Calculations on a N-site vacancy in C6H3N2SBr (P-1) (2i site at (0.31, 0.73, 0.94), in equilibrium with the host's decomposition products) with r²SCAN+rVV10 with HSE06 band edges yield a charge-state +1 formation energy (EF at the VB maximum) of 2.27 eV, a charge-state 0 formation energy (EF at the VB maximum) of 2.33 eV and a charge-state -1 formation energy (EF at the VB maximum) of 4.89 eV.
Calculations on Zn on Cd's site in Cd3ZnO4 (Pmn21) (site 4b at 0.25 0.33 0.5, in the growth that favours it most) with r²SCAN with HSE06 band edges (remark: Its formation energy is below zero at every Fermi level, so either the crystal takes up this defect in bulk, or a competing phase that would limit it isn't listed) yield a charge-state 0 formation energy (EF at the VB maximum) of -0.13 eV.